Calculated properties

With r²SCAN, we obtain for RhRuY2Ge2 in #26 an ε′(633 nm) of 6.1 and an Im(ε) at 633 nm of 16.